r2SCAN meta-GGA gives LiCaGaN2 (space group P21/c) a m_h at 14° to the (001) plane normal of 0.84 m0, a b-axis hole effective mass of 1.2 m0 and a hole effective mass m_h* at 14° from [100] of 1.4 m0.
r2SCAN meta-GGA predicts that BiAlO3 (space group I4/mcm) has a hole eff. mass (ab plane) of 1.6 m0 and a m_h* (∥ c) of 1.3 m0.
r2SCAN+U+rVV10 gives TlVBr4 (space group C2/m) a m_h* (3° from c) of 1.2 m0, a b-axis hole effective mass of 4.8 m0 and a hole eff. mass (3° from bc-plane normal) of 19 m0.
r2SCAN+rVV10 predicts that Ca2SCl2 (space group R-3m) has a hole eff. mass (ab plane) of 1.2 m0.
r2SCAN meta-GGA gives Cu2Sc2Ge4O13 (space group P21/m) an a-axis hole mass m_h,a of 8.9 m0 and a b-axis hole effective mass of 15 m0.
r2SCAN+rVV10 gives Be2LiRbCl6 (space group R-3, #148) a hole eff. mass (ab plane) of 8.3 m0 and a m_h* (∥ c) of 25 m0.
r2SCAN+rVV10 predicts that Sc6CoBr10 (space group P-1, #2) has an effective hole mass along a direction 17 degrees from the crystallographic b axis of 5.0 m0, a hole effective mass m_h* at 15° to the [10−1] axis of 8.9 m0 and a hole effective mass m_h* at 22° to the [111] axis of 17 m0.
r2SCAN+rVV10 predicts that Ag2CaBaAs2 (space group P-3m1, #164) has a hole eff. mass (ab plane) of 0.12 m0 and a m_h* (∥ c) of 0.71 m0.
r2SCAN+rVV10 gives alpha-BeI2 (space group Ibam) an a-axis hole mass m_h,a of 1.5 m0, a m_h* (∥ c) of 2.2 m0 and a b-axis hole effective mass of 2.4 m0.
r2SCAN meta-GGA predicts that LiSbSiO5 (space group C2/c, #15) has a hole eff. mass (4° from bc-plane normal) of 1.5 m0, a m_h* (4° from c) of 3.3 m0 and a b-axis hole effective mass of 4.3 m0.
r2SCAN meta-GGA predicts that Cs3O3N (space group I4cm, #108) has a hole eff. mass (ab plane) of 14 m0 and a m_h* (∥ c) of 0.50 m0.
r2SCAN meta-GGA predicts that GaZn3AgS5 (space group P1, #1) has an effective hole mass along a direction 13 degrees from the crystallographic b axis of 0.92 m0, a hole eff. mass (13° from bc-plane normal) of 2.0 m0 and a m_h at 2° to the (001) plane normal of 5.3 m0.
r2SCAN meta-GGA predicts that PuTh2N5 (space group C2/c, #15) has a b-axis hole effective mass of 0.82 m0, a hole effective mass m_h* at 3° from [100] of 1.6 m0 and a m_h at 3° to the (001) plane normal of 4.6 m0.
r2SCAN+U gives Co2Mg3O7 (space group Cmc21, #36) an a-axis hole mass m_h,a of 4.2 m0, a m_h* (∥ c) of 5.8 m0 and a b-axis hole effective mass of 8.0 m0.
r2SCAN meta-GGA predicts that AlPuNa2H8 (space group P2/m, #10) has an a-axis hole mass m_h,a of 0.88 m0 and an effective hole mass along the ab-plane normal of 23 m0.
r2SCAN meta-GGA predicts that SnSrS3 (space group Pnma, #62) has a b-axis hole effective mass of 0.68 m0, an a-axis hole mass m_h,a of 0.70 m0 and a m_h* (∥ c) of 34 m0.
r2SCAN+rVV10 predicts that Cs3TlTh2Te6 (space group C2/m) has a m_h at 5° to the (001) plane normal of 0.79 m0, a b-axis hole effective mass of 0.87 m0 and a hole effective mass m_h* at 5° from [100] of 4.7 m0.
r2SCAN+rVV10 predicts that C17H13BrN4O2 (space group P-1, #2) has an effective hole mass along a direction 10 degrees from the crystallographic b axis of 4.9 m0 and a m_h* (13° from c) of 8.0 m0.
r2SCAN+U gives NaCo2CrF8 (space group Cmmm) an a-axis hole mass m_h,a of 7.1 m0 and a b-axis hole effective mass of 35 m0.
r2SCAN+U+rVV10 gives Co2CsAsBr8 (space group R-3, #148) a hole eff. mass (ab plane) of 6.7 m0 and a m_h* (∥ c) of 18 m0.
r2SCAN+rVV10 predicts that Li2RbAs (space group Pmmn, #59) has an a-axis hole mass m_h,a of 0.25 m0, a b-axis hole effective mass of 0.89 m0 and a m_h* (∥ c) of 31 m0.
r2SCAN+U+rVV10 predicts that MnTl3Br5 (space group I4/mcm, #140) has a hole eff. mass (ab plane) of 0.77 m0.
r2SCAN meta-GGA gives TlY2PuO8 (space group Cmmm) a m_h* (∥ c) of 1.1 m0, a b-axis hole effective mass of 1.3 m0 and an a-axis hole mass m_h,a of 2.6 m0.
r2SCAN meta-GGA predicts that Mg5CrSe6 (space group C2/m) has a b-axis hole effective mass of 0.84 m0, a m_h at 18° to the (001) plane normal of 1.4 m0 and a hole effective mass m_h* at 18° from [100] of 20 m0.